DFT results

Nb5SiC6 in P31m
functional: DFT (PBE)
D_calc: 6.134 g/cm^3
mean nearest-neighbour (NN) spacing: 2.039 Å
a: 6.283 Å
c lattice constant: 4.472 Å
average distance from Si to its 4 nearest neighbors: 1.934 Å
average distance from Nb to its 4 nearest neighbors: 2.160 Å

ordered ReSi0.5Ge0.5 in P21, (100) slab, 9.7 Å film
functional: DFT (PBEsol)
D(E) averaged from about 0.2 eV below to about 0.2 eV above EF: 0.707 states/eV per atom

CdHgZnS3 in P3m1
functional: PET-MAD-S 1.6 (machine-learned potential)
K0: 61 GPa

ordered Mg0.2Zn0.8S in Imm2, (100) slab, 5.7 Å film
functional: PET-OMat-S (machine-learned potential)
surface energy σ: 0.47 J/m²

Sc2Pt in Pnma, (001) slab, 4.1 Å film
functional: DFT (PBEsol)
D(E) averaged from about 0.4 eV below to about 0.4 eV above EF: 0.877 states/eV per atom

ordered Al1.5In0.5NAs in P3m1
functional: MACE-MPA-0 (machine-learned potential)
K0: 90 GPa

Li21Al2Ga12 in R-3, far pair
functional: MS2
D(E) averaged from about 0.4 eV below to about 0.4 eV above EF: 0.178 states/eV per atom

WN in P63/mmc, H_i^{0} center, 36-atom cell, N-rich
functional: LAK
remark: doubtful: it includes the strain energy of another functional's geometry
defect formation enthalpy ΔHf: 2.26 eV

AsPTe3, neutral Te vacancy (next to 3 P) in a sheet, 30-atom cell
functional: r2SCAN meta-GGA
remark: doubtful: the k-mesh, or the interpolation on it, may be too coarse
calculated largest energy gap near the Fermi level: 0.238 eV
calculated ε(lowest unoccupied) − ε(highest occupied): 0.000 eV

SnPtSSe3 in P3m1
functional: r2SCAN meta-GGA
D(E) averaged from about 0.4 eV below to about 0.4 eV above EF: 0.135 states/eV per atom

ordered Sn0.25Ge0.75 in P3m1, Sb_Sn center, 11.1% Sb
functional: DFT (PBEsol)
remark: doubtful
D(E) averaged from about 0.4 eV below to about 0.4 eV above EF: 0.163 states/eV per atom

ordered Cu2Sb0.75As0.25 in P4mm, v_Cu^{0} center (site 3 of 6), 24-atom cell
functional: DFT (PBEsol)
D(E) averaged from about 0.4 eV below to about 0.4 eV above EF: 0.326 states/eV per atom